r²SCAN+rVV10 run on SiMe3(OH) adsorbed on bare NiAl(110), molecularly adsorbed at 1.08 per nm² finished: largest change in silicon-carbon bond length on adsorption = -0.017 angstrom